Calculated properties

DFT-PBEsol gives NbW3S8 (P-6m2) (+2% uniaxial strain along [0001], other dimensions held) a density of states within about 0.4 eV of the Fermi level of 0.188 states/eV per atom.

DFT-PBE predicts that dolomite-type SrB$_{2}$SnO$_{6}$ ((0001)-plane biaxial strain: +3%) (remark: without LO-TO splitting) has a highest zone-center phonon frequency of 1153 cm-1.